Computed values

## BiTa₃O₉ (P2₁/m, #11)
HSE06 hybrid DFT results
volume: 13.0 Å³/atom

## Cu₄Fe₂O₅ (C2, #5)
HSE06 hybrid DFT results
volume: 14.4 Å³/atom

## Cu₃O₄ (I4₁/amd, #141)
r²SCAN+U results
volume: 9.8 Å³/atom

## Ag₃Ge₂ (Imma, #74)
r2SCAN meta-GGA results
volume: 19.7 Å³/atom